Computed values

compound & case & theory & remark & result \\
\hline
a-InGaZnO$_4$ (low density, 4.75 g/cc) & O atom (bonded to 2 In, 1 Ga and 1 Zn at 1.94 to 2.32 Å), undefected host, quenched structure no. 3 & LAK on r2SCAN geometries & such values missed their lab check; a learned potential made the glass & NQCC C_Q for ¹⁷O 1.91 MHz \\
a-In-Zn-O (cation ratio In:Zn = 2:1) & O atom (bonded to 4 In; 2.73 Å from the defect) at interstitial H (charge +1; as a hydroxyl; nearest metals Zn at 2.3 Å, In at 2.6 Å, In at 2.6 Å, Zn at 2.6 Å and In at 2.9 Å) & LAK on r2SCAN geometries & such values missed their lab check; a learned potential made the glass & NQCC C_Q for ¹⁷O 1.73 MHz \\
amorphous oxide with a metal composition of In:Ga:Zn = 1:2:1 & O atom (bonded to 3 In and 1 Zn; 3.80 Å from the defect) at an O vacancy (charge +2; the missing O was bonded to 1 In, 1 Ga and 1 Zn; nearest metals Zn at 2.1 Å, Ga at 2.7 Å, In at 2.9 Å, Zn at 3.4 Å and Ga at 3.5 Å) & r2SCAN & such values missed their lab check; a learned potential made the glass; includes a lasting rearrangement of the glass & NQCC C_Q for ¹⁷O -2.88 MHz; asymmetry parameter η of the electric field gradient tensor 0.13 \\
amorphous In-Ga oxide (In:Ga = 3:1) & O atom (bonded to 4 In; 4.00 Å from the defect) at interstitial H (charge +1; as a hydroxyl; nearest metals In at 2.6 Å, In at 2.6 Å, Ga at 2.8 Å, In at 2.8 Å and In at 3.2 Å) & r2SCAN & such values missed their lab check; a learned potential made the glass; includes a lasting rearrangement of the glass & NQCC C_Q for ¹⁷O 2.98 MHz; asymmetry parameter η of the electric field gradient tensor 0.63 \\
amorphous oxide with a metal composition of In:Ga:Zn = 2:2:1 & O atom (bonded to 1 In, 1 Ga and 1 Zn at 1.88 to 2.06 Å), undefected host, quenched structure no. 4 & HSE06 on r2SCAN geometries & such values missed their lab check; a learned potential made the glass & NQCC C_Q for ¹⁷O 5.07 MHz \\
amorphous In-Ga-Zn oxide (In:Ga:Zn = 2:1:1) & O atom (bonded to 3 In and 1 Zn; 3.10 Å from the defect) at interstitial H (charge -1; as H on metal; nearest metals In at 1.8 Å, Ga at 2.4 Å, In at 2.6 Å, In at 3.2 Å and Zn at 3.4 Å) & r2SCAN & such values missed their lab check; a learned potential made the glass; usually not the lowest form at this charge; includes a lasting rearrangement of the glass & NQCC C_Q for ¹⁷O 2.86 MHz; asymmetry parameter η of the electric field gradient tensor 0.75 \\
a-Ga-Zn-O (cation ratio Ga:Zn = 1:5) & O atom (bonded to 1 Ga and 2 Zn; 3.06 Å from the defect) at interstitial H (charge +1; as a hydroxyl; nearest metals Zn at 2.4 Å, Zn at 2.6 Å, Zn at 2.6 Å, Zn at 3.0 Å and Ga at 3.0 Å) & r2SCAN & such values missed their lab check; a learned potential made the glass & NQCC C_Q for ¹⁷O -4.46 MHz; asymmetry parameter η of the electric field gradient tensor 0.70 \\
amorphous oxide with a metal composition of In:Ga:Zn = 5:1:6 & O atom (bonded to 1 In and 3 Zn at 1.92 to 2.09 Å), undefected host, quenched structure no. 3 & HSE06 on r2SCAN geometries & such values missed their lab check; a learned potential made the glass & NQCC C_Q for ¹⁷O -2.38 MHz \\
a-In-Zn-O (cation ratio In:Zn = 1:5) & O atom (neighbours Zn at 1.89 Å (which has 3 O), Zn at 1.94 Å (3 O), Zn at 1.99 Å (4 O), In at 2.23 Å (6 O); 3.45 Å from the defect) at an O vacancy (charge +2; the missing O was bonded to 4 Zn; nearest metals Zn at 2.1 Å, Zn at 2.5 Å, Zn at 2.6 Å, Zn at 2.7 Å and Zn at 3.7 Å) & HSE06 on r2SCAN geometries & such values missed their lab check; a learned potential made the glass; includes a lasting rearrangement of the glass & NQCC C_Q for ¹⁷O 2.84 MHz; asymmetry parameter η of the electric field gradient tensor 0.35 \\
amorphous In2O3 & O atom (bonded to 4 In at 2.09 to 2.25 Å), defect-free, quenched sample 4 & r2SCAN with semicore states & such values missed their lab check; a learned potential made the glass & NQCC C_Q for ¹⁷O -2.55 MHz \\
amorphous oxide with a metal composition of In:Ga:Zn = 4:2:3 & O atom (bonded to 1 Ga and 2 Zn; 3.10 Å from the defect) at an O vacancy holding one H (charge +1; as H on metal; the missing O was bonded to 2 In and 2 Zn; nearest metals Zn at 1.8 Å, Zn at 1.9 Å, In at 2.0 Å, In at 2.6 Å and In at 3.7 Å) & r2SCAN & such values missed their lab check; a learned potential made the glass & NQCC C_Q for ¹⁷O 4.89 MHz; asymmetry parameter η of the electric field gradient tensor 0.32 \\
amorphous oxide with a metal composition of In:Ga:Zn = 5:1:3 & O atom (bonded to 3 In and 1 Zn; 2.93 Å from the defect) at interstitial H (charge -1; as a hydroxyl; nearest metals Zn at 2.4 Å, In at 2.5 Å, In at 2.6 Å, In at 2.9 Å and In at 3.1 Å) & r2SCAN & such values missed their lab check; a learned potential made the glass; it may ionize in a larger cell; metals trap two of the electrons, and in HSE06 such forms are almost never as stable as charge +1; includes a lasting rearrangement of the glass; the sign means little, as η is near 1 & NQCC C_Q for ¹⁷O -1.10 MHz; asymmetry parameter η of the electric field gradient tensor 0.90 \\